DFT results

DFT (r2SCAN) run on Ba4Bi3 (I-43d), (111) in-plane biaxial strain of -0.75% finished: E(ε) − E(0) = 0.806 meV/atom, avg. in-plane stress (+ = tension) = -0.321 GPa